DFT results

r²SCAN+rVV10 predicts that the reaction Ta(NMe2)5 → Ta(NMe2)4* + NMe2* (Ta(NMe2)5 = pentakis(dimethylamido)tantalum) on bare cubic TaN(100), distorted (1.54 nm² cell) (remark: this method missed its lab check on barriers; a higher saddle may lie on the way; a structure isn't fully relaxed; the ideal slab's distortion is peculiar to this cell; the saddle covers only part of the step; the saddle may be that of another motion) has an energy of the transition state with respect to the separated reactants of -2.73 eV and a highest energy barrier from a minimum lying on the path itself of 2.16 eV.
r²SCAN+rVV10 predicts that the reaction [C4H9S]* + HfCp2Me2 → Me* + [C4H9S]Hf(C5H5)2Me (HfCp2Me2 = bis(cyclopentadienyl)dimethylhafnium) at a full inhibitor layer of butanethiol (bound by BuSH → C4H9S* + ½ H2; 5.7 per nm²) on clean Ru(0001) (1.57 nm² supercell) (remark: not checked against measurements; an inhibitor lifts off the surface, over an unknown barrier; from a constrained structure, not a true saddle) has an energy of the transition state with respect to the separated reactants of 6.12 eV and an activation energy from the adsorbed state of 6.68 eV.